Calculated properties

Compound  Case  Method  Remark  Monolayer thickness d between the uppermost atoms of the uncoated substrate and of the molecules, neglecting H [Å]
bare (110)-oriented tungsten surface  ordered monolayer of the thiol C11H24S (R-SH → RS* + ½ H2, R = undecyl), 4.72 molecules/nm², 1 per cell  rev-vdW-DF2  this kind of calculation missed its lab check  13.8
bare (100)-oriented copper surface  ordered monolayer of the sulfonic acid C18H38O3S (R-SO3H → RSO3* + ½ H2, R = octadecyl), 3.94 molecules/nm², 1 per cell  rev-vdW-DF2  this kind of calculation missed its lab check  18.5
clean monoclinic HfO$_{2}$($\bar{1}$11)  ordered monolayer of the sulfonic acid C8H18O3S (R-SO3H → RSO3* + H*, R = octyl, H* on a surface anion), 4.58 molecules/nm², 2 per cell  rev-vdW-DF2  this kind of calculation missed its lab check  10.6
anatase-type TiO$_{2}$ with a clean exposed (101) plane  ordered monolayer of the thiol C12H26S (R-SH → RS* + H*, R = dodecyl, H* on a surface anion), 3.45 molecules/nm², 2 per cell  rev-vdW-DF2  this kind of calculation missed its lab check; protons moved, so the layer isn't quite the equation's product  11.1